Computed values

Task: estimate the r2SCAN + T-matrix and Boltzmann transport result for vanadium incorporated on the Zn sublattice in ZnInGaO₄ (IGZO) [R3m] (ordered model, q = +1, spin moment 2 μ_B, without phonon-carrier scattering, n_def = 1×10²⁰ cm⁻³) (remark: this method missed its lab check on dopants that give free carriers; leaves out scattering by the defect's spin or reorientation; the real, disordered material conducts heat much less well).
Answer: mean phonon-defect scattering rate τ⁻¹ at 0.5 THz from the mass perturbation V_M alone 0.00026 ns⁻¹, mean phonon-defect scattering rate τ⁻¹ at 1 THz from the mass perturbation V_M alone 0.0045 ns⁻¹, mean phonon-defect scattering rate τ⁻¹ at 1.5 THz from the mass perturbation V_M alone 0.027 ns⁻¹, mean phonon-defect scattering rate τ⁻¹ at 2 THz from the mass perturbation V_M alone 0.10 ns⁻¹, mean phonon-defect scattering rate τ⁻¹ at 3 THz from the mass perturbation V_M alone 1.3 ns⁻¹ and mean phonon-defect scattering rate τ⁻¹ at 4 THz from the mass perturbation V_M alone 4.6 ns⁻¹

Q: What does HSE06 (partly with r2SCAN force constants) + T-matrix and Boltzmann transport give for vanadium incorporated on the C sublattice in 3C-carborundum (defect charge +1, 2S = 2, off-center V (vacancy-interstitial-like geometry), n_def = 1×10²⁰ cm⁻³, phonon-carrier scattering not included) (remark: the same calculation in r2SCAN missed its lab check on dopants that give free carriers; leaves out scattering by the defect's spin or reorientation)?
A: The mean phonon-defect scattering rate τ⁻¹ at 2 THz from the mass perturbation V_M alone is 0.14 ns⁻¹, the mean phonon-defect scattering rate τ⁻¹ at 3 THz from the mass perturbation V_M alone is 0.83 ns⁻¹, the mean phonon-defect scattering rate τ⁻¹ at 4 THz from the mass perturbation V_M alone is 3.4 ns⁻¹, the mean phonon-defect scattering rate τ⁻¹ at 6 THz from the mass perturbation V_M alone is 40 ns⁻¹, the mean phonon-defect scattering rate τ⁻¹ at 8 THz from the mass perturbation V_M alone is 110 ns⁻¹ and the mean phonon-defect scattering rate τ⁻¹ at 12 THz from the mass perturbation V_M alone is 40 ns⁻¹.